Calculated properties

Y2HfSiO7 (space group Cm) / LDA (remark: doubtful) / hole mass (harmonic mean over directions): 1.633 m_e
Ba2SrTi3O9 (space group Cmmm), at 16 GPa / PBE (remark: doubtful) / hole mass (harmonic mean over directions): 1.130 m_e
GeSi6 (space group R3m) / PBE / hole mass (harmonic mean over directions): 0.215 m_e
CdZnSe2 (space group P3m1) / PBE / hole mass (harmonic mean over directions): 0.224 m_e
AgInI2, sheet / PBE (remark: doubtful) / hole mass (harmonic mean over directions): 0.831 m_e
cubic ZrPbO3 (space group #221) / PBE (remark: doubtful) / hole mass (harmonic mean over directions): 1.912 m_e
W3MoS8 (space group Imm2) / PBE+D3(BJ) / hole mass (harmonic mean over directions): 0.659 m_e
AlScGaInO6 (space group #8), -1.2% biaxial strain parallel to (001) / PBE / hole mass (harmonic mean over directions): 2.676 m_e
m-ZrO2 / PBEsol (remark: doubtful) / hole mass (harmonic mean over directions): 2.700 m_e
CSi5N8 (space group #82), uniaxial [001] strain of -1% / GFN1-xTB (tight binding) / hole mass (harmonic mean over directions): 2.366 m_e / energy relative to the unstrained cell: 0.686 meV/atom / uniaxial stress, positive in tension: -2.367 GPa
ordered W0.5Mo0.5Se2 (space group #187), (0001)-plane biaxial strain: +1.6%, cell clamped out of plane / TASK / hole mass (harmonic mean over directions): 0.730 m_e
rock-salt KF, uniaxial [001] strain of -1% / revPBE+D3(BJ) (remark: doubtful) / hole mass (harmonic mean over directions): 2.896 m_e